Simulation summary

Q: What does DFT-r2SCAN give for B at the Σ11 (332) symmetric tilt grain boundary about [1$\bar{1}$0] in bcc Mo (Mo-site substitution, d = 0.7 Å from the GB plane, GB area per solute 0.93 nm²) (remark: this method missed its lab check)?
A: The segregation energy relative to an interstitial site in bulk Mo (negative = favorable segregation) is -1.48 eV.